Calculated properties

crystal  symmetry  functional  remark  result
C28H32CdN2O4P2S4  P-1, #2  r2SCAN+rVV10  -  energy above hull (E_hull) 193 meV per atom; cohesive energy per atom 4.74 eV atom⁻¹; mass per unit volume 1.62 g/cm³
YSbF8  P2_1/m, #11  r2SCAN  -  stiffness matrix element C11 55.8 GPa; stiffness matrix element C12 28.9 GPa; stiffness matrix element C13 29.4 GPa; stiffness matrix element C22 99.6 GPa; stiffness matrix element C23 35.6 GPa; stiffness matrix element C33 87.4 GPa
La2Am  R-3m, #166  r2SCAN  -  atomic volume 37.0 Å³ per atom
RbSmSe2  R-3m, #166  r2SCAN+rVV10 shifted to the HSE06 gap  4f levels left out  threshold energy for direct absorption of 1 per micrometer 3.35 eV; calculated absorption threshold measured from the band-gap energy 0.69 eV; threshold energy for direct absorption of 10 per micrometer 3.44 eV; absorption coefficient at 589 nm from direct transitions 0.00 per μm; ideal solar cell efficiency for a 0.5 μm thick absorber with direct absorption only 1.5 %
Sc3HfNi4  I4/mmm  r2SCAN  -  mean atoms-in-molecules (AIM) basin volume for Sc 10.8 Å3; mean atoms-in-molecules (AIM) basin volume for Hf 14.5 Å3; mean atoms-in-molecules (AIM) basin volume for Ni 19.6 Å3
Rb2NaUS4  P2/m, #10  HSE06  -  calculated electronic band gap 2.32 eV
Sc6Pd2In  Immm, #71  r2SCAN  -  calculated electronic band gap 0.00 eV
PaRuV2O8  Cmmm  r2SCAN+U  -  effective electron mass in the b direction 5.2 m_e; electron effective mass along the a axis 6.3 m_e; electron effective mass along [001] 46 m_e
CrBr2F2  Cmmm  r2SCAN+U+rVV10  -  Cr–F nearest-neighbor distance 1.92 angstrom; Cr–Br nearest-neighbor distance 2.50 angstrom
Tl6TaCl12  R-3, #148  r2SCAN+rVV10  -  average net Bader charge per Tl atom 0.79 e; average net Bader charge per Ta atom 2.58 e; average net Bader charge per Cl atom -0.61 e
Sr2Zn2In  Cmmm, #65  r2SCAN  -  formation energy from the elements -0.35 eV atom⁻¹
MnMo2Cl10  P-1  r2SCAN+U+rVV10  -  total magnetic moment per atom 0.08 μ_B/atom
La2NiCuBi4  P-4m2  r2SCAN+rVV10  -  magnitude of C_Q(Cu) 1.70 MHz; Cu NQR frequency ν_NQR (highest line) 0.849 MHz
AlNb4Te4Se4  F-43m, #216  r2SCAN+rVV10  -  mean atoms-in-molecules (AIM) basin volume for Al 8.0 Å3; mean atoms-in-molecules (AIM) basin volume for Nb 15.0 Å3; mean atoms-in-molecules (AIM) basin volume for Te 36.1 Å3; mean atoms-in-molecules (AIM) basin volume for Se 29.6 Å3
CaRhAl11  C2/m, #12  r2SCAN  -  electronic density of states at the Fermi level N(E_F) 0.36 per eV per atom
YScNi2Sb2  Pm  r2SCAN  -  modulus of rigidity (G) 66.7 GPa; Young's modulus of elasticity 165 GPa; Poisson's coefficient ν 0.24; mass per unit volume 6.86 g/cm³; bulk modulus (K) 104 GPa; universal elastic anisotropy index 0.09
BaVOF4  Pca21  r2SCAN+U shifted to the HSE06 gap  -  threshold energy for direct absorption of 1 per micrometer 3.10 eV; calculated absorption threshold measured from the band-gap energy 0.01 eV; threshold energy for direct absorption of 10 per micrometer 3.14 eV; absorption coefficient at 589 nm from direct transitions 0.00 per μm; ideal solar cell efficiency for a 0.5 μm thick absorber with direct absorption only 2.6 %
Lu7Pd2Te2  Imm2, #44  r2SCAN  metallic, and in good metals electrons carry most of the heat  Pugh's ratio B/G 2.09; v_l 3.39 km s⁻¹; transverse acoustic velocity 1.83 km s⁻¹; mean acoustic wave velocity 2.04 km s⁻¹; Θ_D 207 K; minimum lattice thermal conductivity 0.45 W m-1 K-1
Cs3Nb5O14  P31m  r2SCAN  -  calculated electronic band gap 4.14 eV
Sr8Ca2La  C2/m  r2SCAN  -  bulk modulus K 14 GPa
AgScSnSe4  Imma, #74  r2SCAN+rVV10  -  C_abs/V of a small sphere in water (400–700 nm) 7.6 μm²/μm³; C_abs/V of a small sphere in water (700–1350 nm) 2.2 μm²/μm³
Tl3Bi3NpSe8  R-3m  r2SCAN+rVV10  -  largest sphere-integrated spin magnetic moment 3.07 μB
CsCu2F7  C2/c  r2SCAN  -  m_e* (DOS) 23 m_e; N_C (300 K) 2.8e+21 per cm³; energy difference between the first and second conduction bands 0.00 eV; effective hole mass 9.3 m_e; m*_DOS,h 8.1 m_e; effective density of states in the valence band at 300 K 5.7e+20 per cm³
K2SnI2Cl2  C2/m, #12  r2SCAN+rVV10  -  VBM-referenced center of mass of the occupied I 5p partial DOS -1.99 eV; chlorine 3p occupation number per atom 5.7; VBM-referenced center of mass of the occupied Cl 3p partial DOS -2.45 eV